{"formula": "diffusion of the Si vacancy along the Σ5 (210)[001] symmetric tilt grain boundary in fluorite NiSi2", "xc": "DFT-r2SCAN", "remark": "not checked against measurements", "defect segregation energy, E_seg, from the NiSi2 bulk to the boundary (negative for attraction) [eV]": 0.03}